We ran r²SCAN+U on inverse spinel CuFe2O4 (space group Imma) and found that its mass per unit volume is 5.35 g/cm³ and its energy above the convex hull of competing phases is 24 meV per atom. When CuFe2O4 (phase not stated) is measured, the density is 5.42 g/cm³ (X-ray density). When NaNbO3 (space group No. 87) is calculated with DFT (r2SCAN), the mass per unit volume is 3.45 g/cm³, the energy above the convex hull of competing phases is 139 meV per atom and the E_coh is 5.81 eV per atom. When NaNbO3 (lueshite, Pbcm) is measured, the density is 4.44 g/cm³. We ran DFT (r2SCAN) on BaFeSn (space group No. 51) and found that its mass per unit volume is 5.73 g/cm³, its energy above the convex hull of competing phases is 151 meV per atom, its E_coh is 3.73 eV per atom and its DOS(EF) is 0.42 per eV per atom. When NbPdS3 (space group No. 11) is calculated with r²SCAN+rVV10, the mass per unit volume is 5.36 g/cm³, the energy above the convex hull of competing phases is 173 meV per atom, the E_coh is 4.85 eV per atom and the DOS(EF) is 0.62 per eV per atom. We ran DFT (PBEsol) on NaSc3Ti5V6N15 (space group No. 5) and found that its mass per unit volume is 5.40 g/cm³, its energy above the convex hull of competing phases is 113 meV per atom and its DOS(EF) is 0.38 per eV per atom. We ran DFT (r2SCAN) on Sn3MoO6 (space group P21/c) and found that its mass per unit volume is 6.06 g/cm³, its energy above the convex hull of competing phases is 17 meV per atom, its E_coh is 4.98 eV per atom and its DOS(EF) is 0.06 per eV per atom. We ran DFT (r2SCAN) on InRuO3 (space group No. 173) and found that its mass per unit volume is 7.54 g/cm³, its energy above the convex hull of competing phases is 153 meV per atom, its E_coh is 4.75 eV per atom and its DOS(EF) is 0.09 per eV per atom. We ran r²SCAN+rVV10 on BiNbO4 (space group No. 14) and found that its mass per unit volume is 7.23 g/cm³ and its E_coh is 5.79 eV per atom. Experiment gives BiNbO4 (phase not stated) a density of 7.297 g/cm³ (from XRD lattice parameters). When delafossite CuTaN2 (space group No. 166) (without spin polarization) is calculated with DFT (r2SCAN), the mass per unit volume is 9.15 g/cm³ and the E_coh is 6.06 eV per atom. We ran r²SCAN+rVV10 on ZnGa2HfS6 (space group P1) and found that its mass per unit volume is 4.57 g/cm³, its energy above the convex hull of competing phases is 24 meV per atom and its E_coh is 4.43 eV per atom. When SrHfS4 (space group No. 131) is calculated with r²SCAN+rVV10, the mass per unit volume is 5.13 g/cm³, the energy above the convex hull of competing phases is 185 meV per atom and the E_coh is 5.07 eV per atom. We ran DFT (r2SCAN) on SrSnNbN3 (space group P21/m) and found that its mass per unit volume is 5.76 g/cm³, its energy above the convex hull of competing phases is 26 meV per atom and its E_coh is 5.17 eV per atom.